DFT results

We ran PET-OMAD-S (machine-learned potential) on ZnHfN2 (I41/amd) and found that its C44 is 110.8 GPa, its Poisson's ratio ν_H in the Hill approximation is 0.290, its longitudinal acoustic velocity (polycrystalline average) is 5.820 km/s, its polycrystalline shear wave velocity is 3.167 km/s and its Θ_D (elastic) is 472.4 K. When Heusler Fe₂SnTi (Fm-3m) is calculated with RPA@r2SCAN, the ΔE_f is -0.29 eV per atom.